Calculated properties

Calculations on thermal ALD of CoSi on Co/Si-terminated CoSi(100) from Co(acac)2, then Si2H6 (doses: 10 Pa for 2 s then 100 Pa for 10 s, with 5 s purges, acac: acetylacetonate) with a mean-field microkinetic model on RPBE//rev-vdW-DF2 (worse than guessing on published processes) (remark: this model missed its lab check; growth from the precursor alone may be false; the model has no sink for the precursor's carbon, so any that stays limits growth; no growth of CoSi; that may be false, as this functional puts deposition too far uphill) yield a net Co atom uptake per ALD cycle at 400 °C of 0.00 atoms/nm² and a net Si atom uptake per ALD cycle at 400 °C of 0.00 atoms/nm².

With a mean-field microkinetic model on optB88-vdW//rev-vdW-DF2 (worse than guessing on published processes), we obtain for CoSi₂ thermal ALD (substrate: Si-terminated CoSi₂(111), first pulse: Co(iPr-amd)2, second pulse: SiH₂I₂) (doses: 10 Pa for 2 s then 100 Pa for 10 s, with 5 s purges, iPr-amd: N,N'-diisopropylacetamidinate) (remark: this model missed its lab check; growth from the precursor alone may be false; the precursor already loosens a ligand as it lands; the model has no sink for the precursor's carbon, so any that stays limits growth; saturation is unsure, as dense layers rebuild the surface; no growth of CoSi2, with solid C favoured; that may be false, as this functional puts deposition too far uphill; not yet steady) a net Co atom uptake per ALD cycle at 100 °C of 0.0059 atoms/nm², a net Si atom uptake per ALD cycle at 100 °C of 0.0053 atoms/nm², a net Co atom uptake per ALD cycle at 200 °C of 0.00 atoms/nm² and a net Si atom uptake per ALD cycle at 200 °C of 0.00 atoms/nm².